amorphous InGaZnO4 of low density (5.24 g/cm³), In atom (bonded to 6 O; 3.57 Å from the defect) at interstitial H (charge -1; as a hydroxyl; nearest metals Ga at 2.5 Å, In at 2.6 Å, In at 2.8 Å, In at 2.8 Å and In at 3.1 Å) | HSE06 on r2SCAN geometries (remark: such values missed their lab check, which had only other elements; a learned potential made the glass; metals trap two of the electrons, and in HSE06 such forms are almost never as stable as charge +1; the sign means little, as η is near 1) | quadrupole coupling constant C_Q of ¹¹⁵In 198 MHz
a-SiO2 in the dried state (surface concentration of free OH: 1.4/nm²) with Si sites that are strained and exposed, reaction HfCl4 → HfCl3* + Cl* at a full inhibitor layer of aniline (bound by aniline → C6H6N* + H*; 1.4 per nm²), 1.45 nm² cell | r2SCAN+rVV10 (remark: not checked against measurements; one patch of a glass that a learned potential made; the slab has a lower form) | final-state energy with products adsorbed, relative to reactants at infinite separation -0.55 eV